{"formula": "MgAu10", "sg": "C2/m", "xc": "r2SCAN", "unscreened free-carrier plasma energy ħω_p [eV]": 7.09, "smallest principal value of unscreened ħω_p [eV]": 6.87, "plasmonic quality factor −ε1/ε2 at 633 nm": 3.8, "opaque-surface solar absorptance α_sol [%]": 21, "T_lum (film thickness 10 nm) [%]": 56, "hyperbolic spectral bandwidth Δ(ħω) [eV]": 0.00}